- Ca2VO4 (space group I4/mmm): TPSS (remark: doubtful: it includes the strain energy of another functional's geometry) E_f -2.85 eV atom⁻¹
- rock salt zinc telluride (space group Fm-3m, No. 225): SOGGA N(E) within ~0.2 eV of EF 0.490 states/eV per atom, mean Fermi speed 7.003 10⁵ m/s, E − EZB 200.3 meV/atom
- copper germanide (space group I4/mmm, No. 139): PBEsol N(E) within ~0.2 eV of EF 0.261 states/eV per atom, mean Fermi speed 8.470 10⁵ m/s, unscreened plasma energy averaged over polarisation directions 7.025 eV, unscreened plasma energy in the basal plane 7.479 eV, Drude plasma frequency for light polarized along c 6.013 eV, orientation-averaged ρλ product 9.615 10⁻¹⁶ Ω m²
- magnesium orthogermanate (space group Fd-3m, No. 227): LDA calculated bandgap 3.29 eV [measured: Mg2GeO4 (spinel, Fd-3m): optical gap = 5.1 eV (film, spectroscopic ellipsometry)]
- Sc3Sb2S (space group P-3m1, No. 164): r²SCAN+SOC E_f -1.42 eV atom⁻¹
- pseudowollastonite-type strontium metasilicate, -1.6% isotropic strain within the (100) plane: PET-OMAD-S (machine-learned potential) energy relative to the unstrained structure 3.678 meV/atom, average in-plane normal stress (+ tensile, − compressive) -2.540 GPa
- calcium metatantalate (space group P4/mmm, No. 123): HSE06 E_f -3.08 eV atom⁻¹
- MgCuP (space group P4/nmm, No. 129): LDA (remark: doubtful: the gap is so narrow that the bands may be crossed or inverted) calculated bandgap 0.06 eV
- V2NbFe (space group P4/mmm, No. 123): MACE-MPA-0 (machine-learned potential) E_f -0.02 eV atom⁻¹
- ordered Sn0.4Si0.2Ge0.4 (space group R3m, No. 160): r2SCAN E_f 0.08 eV atom⁻¹
- BaCaHf2O6 (space group Imm2): GW (G0W0@PBEsol) calculated bandgap 5.75 eV
- Mg2AgZn2Hg (space group C2/m, No. 12), +2.25% isotropic strain within the (001) plane: HSE06 (remark: without LO-TO splitting) highest-frequency Γ mode without LO–TO splitting 230 cm⁻¹